First-principles data

orthorhombic ordered Sn0.5Ge0.5O2 (No. 65) (temperature: 300, grain: 20, mass of: Ge, mass: 118.7) was studied in Boltzmann equation in the hybrid HSE06, with Ge's mass set to 118.7, where its HSE06 mean phonon thermal conductivity κph from the Boltzmann transport equation for 20 nm grains at 300 K with the mass of one atomic species altered equals 10.11 W/m·K.
orthorhombic GaAl2N3 (No. 36) (temperature: 300, grain: 20, mass of: Ga, mass: 27.0) was studied in Boltzmann equation in the hybrid HSE06, with Ga's mass set to 27, where its HSE06 mean phonon thermal conductivity κph from the Boltzmann transport equation for 20 nm grains at 300 K with the mass of one atomic species altered equals 28.63 W/m·K.
tetragonal ordered BeSe0.5S0.5 (No. 115) (temperature: 300, grain: 20, mass of: S, mass: 79.0) was studied in Boltzmann equation in the hybrid HSE06, with S's mass set to 79, where its HSE06 mean phonon thermal conductivity κph from the Boltzmann transport equation for 20 nm grains at 300 K with the mass of one atomic species altered equals 14.59 W/m·K.
Within Boltzmann equation in the hybrid HSE06, with B's mass set to 27, calcite-type AlBO3 (temperature: 300, grain: 20, mass of: B, mass: 27.0) is found to have a HSE06 mean phonon thermal conductivity κph from the Boltzmann transport equation for 20 nm grains at 300 K with the mass of one atomic species altered of 14.11 W/m·K.